Simulation summary

Calculations on InGaS₂ (space group P2₁/m) with PBEsol yield an average electron effective mass of 0.36 mₑ. Calculations on CsKPb₂O₃ (space group C2) with PBEsol yield an average electron effective mass of 0.51 mₑ. With TM, we obtain for BaBiBO₄ (barium bismuth oxyborate) (space group C2/m) an average electron effective mass of 0.79 mₑ. Calculations on Cs₂Mg₂PAs (space group P4mm) with mBEEF yield an average electron effective mass of 0.45 mₑ. With HSE06, we obtain for NaGaSe₂ (space group I-42d) an average electron effective mass of 0.23 mₑ. With AM05, we obtain for CsPbInCl6 (space group P312) an average electron effective mass of 1.31 mₑ. Calculations on Cu₂CdSiS₃Se (space group Cm) with AK13 yield an average electron effective mass of 0.30 mₑ. With mBEEF, we obtain for Hg3HfTi2N6 (space group C2/m) (remark: doubtful) an average electron effective mass of 0.40 mₑ. Calculations on RaGa₂H₆ (space group R3m) with r2SCAN+SOC (remark: doubtful) yield an average electron effective mass of 0.48 mₑ. With HSE06, we obtain for SrFe₂O₆ (space group P-31m) (remark: not the ground state; doubtful) an average electron effective mass of 2.43 mₑ. With r²SCAN, we obtain for Ba2ScLiO4 (space group P4/mmm) an average electron effective mass of 0.59 mₑ. With PBEsol, we obtain for YTaO4 (space group I41/amd) an average electron effective mass of 0.59 mₑ.